Simulation summary

Within HISS, C in place of Si close to the boundary between the SiO2 film and the 4H-SiC(1-100) substrate (1.3 Å into the 4H-SiC from interface 2, at a site bonded to 3 C + 1 O) (remark: one site in one model; the same calculation in HSE06 missed its lab check) is found to have an effective correlation energy U for defect charge q = 0 of 4.29 eV and an effective correlation energy U for defect charge q = -1 of -0.30 eV.